Simulation summary

RPBE//rev-vdW-DF2 predicts that the elementary step SiClI2* + * → SiClI* + I* on tetragonal MoSi2(112) with Si termination has an activation barrier from the adsorbed reactant of 0.04 eV. r2SCAN+rVV10//rev-vdW-DF2 predicts that the surface reaction Al(C2H5)I* → Al(C2H5)* + I* on the Al-terminated γ-TiAl(110) surface (remark: the same calculation in rev-vdW-DF2 missed its lab check; the slab's lower magnetic state isn't used) has an activation barrier from the adsorbed reactant of 0.05 eV. optB88-vdW//rev-vdW-DF2 gives the splitting of an adsorbed B2 molecule into 2 B adatoms on Rh(211) (remark: the same calculation in rev-vdW-DF2 missed its lab check) an activation barrier from the adsorbed reactant of 0.43 eV. r2SCAN+rVV10//rev-vdW-DF2 predicts that *C2H5 → *CH3CH + *H on Mo5Si3(110) (Si-terminated) (remark: the same calculation in rev-vdW-DF2 missed its lab check; the barrier may be too low, as DFT didn't follow the whole path) has an activation barrier from the adsorbed reactant of 0.86 eV. optB88-vdW//rev-vdW-DF2 gives the reaction Al(CH3CH(CH2)CH3)3* → Al(CH3CH(CH2)CH3)2* + CH3CH(CH2)CH3* on Al-terminated Al3Ti(110) (remark: the same calculation in rev-vdW-DF2 missed its lab check) an activation barrier from the adsorbed reactant of 0.07 eV and an energy of the transition state relative to the gas-phase reactant of -1.14 eV. optB88-vdW//rev-vdW-DF2 predicts that MoO2F2* → MoOF2* + O* on Mo(110) already carrying 10.7 × 10¹⁴ H adatoms/cm² (1.12 nm² cell) (remark: the same calculation in rev-vdW-DF2 missed its lab check on clean surfaces' barriers; only an estimate, as no saddle converged) has an activation barrier from the adsorbed reactant of 0.37 eV and an energy of the transition state relative to the gas-phase reactant of -3.18 eV. r2SCAN+rVV10//rev-vdW-DF2 gives the reaction P2* → 2 P* on Ni/Si-terminated NiSi(111) (remark: the same calculation in rev-vdW-DF2 missed its lab check) an activation barrier from the adsorbed reactant of 0.41 eV. r2SCAN+rVV10//rev-vdW-DF2 predicts that CH3NH2* dissociation to CH3* + NH2* over the Ru/Si-terminated CsCl-type RuSi(110) slab (remark: the same calculation in rev-vdW-DF2 missed its lab check) has an activation barrier from the adsorbed reactant of 2.56 eV and an energy of the transition state relative to the gas-phase reactant of 1.28 eV. optB88-vdW//rev-vdW-DF2 predicts that the elementary step NiO(CH2CHCH2)* + * → Ni(CH2CHCH2)* + O* on Ni(111) (remark: the same calculation in rev-vdW-DF2 missed its lab check; the saddle has no imaginary mode on a rigid slab) has an activation barrier from the adsorbed reactant of 0.38 eV. r2SCAN+rVV10//rev-vdW-DF2 gives the reaction RuO(Cp)* → Ru(Cp)* + O* on Ru(10-15) (remark: the same calculation in rev-vdW-DF2 missed its lab check) an activation barrier from the adsorbed reactant of 0.14 eV. rev-vdW-DF2 gives the dissociation of Ta(CH3CH(CH2)CH3)(CH3)3Cl* into Ta(CH3C(CH2)CH3)(CH3)3Cl* and H* on Al-terminated Al3Ta(110) (remark: this method missed its lab check; further bonds break past the saddle) an activation barrier from the adsorbed reactant of 1.02 eV. r2SCAN+rVV10//rev-vdW-DF2 gives the forward step Al(N(CH3)2)* → Al* + N(CH3)2* on the mixed Al/Sc-terminated Al3Sc(111) surface (remark: the same calculation in rev-vdW-DF2 missed its lab check) an activation barrier from the adsorbed reactant of 0.71 eV. rev-vdW-DF2 predicts that the surface reaction CH3N* → CH2N* + H* on the Si-terminated MnP-type RhSi(011) surface (axes b < a < c) (remark: this method missed its lab check) has an activation barrier from the adsorbed reactant of 0.41 eV. optB88-vdW//rev-vdW-DF2 predicts that the decomposition of surface-bound SiBr2N(CH3)2 to surface-bound N(CH3)2 and SiBr2 on silicon-terminated NbSi2(10-12) (remark: the same calculation in rev-vdW-DF2 missed its lab check) has an activation barrier from the adsorbed reactant of 0.51 eV. r2SCAN+rVV10//rev-vdW-DF2 predicts that the elementary step COOH* + * → CO2* + H* on tetragonal WSi2(112) with Si termination (remark: the same calculation in rev-vdW-DF2 missed its lab check) has an activation barrier from the adsorbed reactant of 0.20 eV. optB88-vdW//rev-vdW-DF2 gives the reaction Ir(Me-amd)(CO)2* → Ir(Me-amd)(CO)* + CO* on Al/Ir-terminated IrAl(110) (Me-amd: N,N'-dimethylacetamidinate) (remark: the same calculation in rev-vdW-DF2 missed its lab check) an activation barrier from the adsorbed reactant of 0.44 eV and an energy of the transition state relative to the gas-phase reactant of -2.60 eV. optB88-vdW//rev-vdW-DF2 predicts that *SiH3I → *SiH2I + *H on TaSi2(10-12) (Si-terminated) (remark: the same calculation in rev-vdW-DF2 missed its lab check; it probably has a faster way to split; the saddle is mainly another motion than the bond's breaking) has an activation barrier from the adsorbed reactant of 0.06 eV and an energy of the transition state relative to the gas-phase reactant of -0.38 eV. optB88-vdW//rev-vdW-DF2 predicts that the reaction Zr(CH3)(Cp)* → Zr(Cp)* + CH3* on Si-terminated ZrSi2(021) (axes c < a < b) (remark: the same calculation in rev-vdW-DF2 missed its lab check) has an activation barrier from the adsorbed reactant of 0.13 eV. RPBE//rev-vdW-DF2 gives the elementary step NHNH* + * → NHN* + H* on Ir(111) an activation barrier from the adsorbed reactant of 0.89 eV and an energy of the transition state relative to the gas-phase reactant of -0.39 eV. optB88-vdW//rev-vdW-DF2 gives MoO(NH2)Cl3*-to-MoO(HCl)(NH)Cl2* conversion on Mo/N-terminated beta-Mo2N(001) (remark: the same calculation in rev-vdW-DF2 missed its lab check; only an estimate, as no saddle converged) an activation barrier from the adsorbed reactant of 1.51 eV. rev-vdW-DF2 gives the cleavage of adsorbed SiHCl2 into adsorbed SiCl2 and one H adatom on the Si-terminated (021) face of TiSi2 in the C49 structure (lattice constants ordered a < c < b) (remark: this method missed its lab check) an activation barrier from the adsorbed reactant of 0.46 eV. RPBE//rev-vdW-DF2 predicts that the reaction SiI2OC(CH3)(CHC(CH3)(O))* → acac* + SiI2* on Si-terminated NiSi2(111) (acac: acetylacetonate) (remark: a reactant or product has no intact minimum; further bonds break past the saddle) has an activation barrier from the adsorbed reactant of 1.26 eV. RPBE//rev-vdW-DF2 predicts that the loss of one H atom from adsorbed CH3C(CH2)CH3 to the N/Ti-terminated TiN(100) surface, leaving CH3C(CH2)CH2* and H* (remark: the reactant is unbound in this method, so this means little) has an activation barrier from the adsorbed reactant of 1.35 eV. rev-vdW-DF2 predicts that the reaction SiCl3N(CH3)2* → N(CH3)2* + SiCl3* on Ni-terminated δ-Ni2Si(100) (axes b < a < c) (remark: this method missed its lab check; DFT didn't follow the whole path) has an activation barrier from the adsorbed reactant of 0.87 eV and an energy of the transition state relative to the gas-phase reactant of -0.57 eV.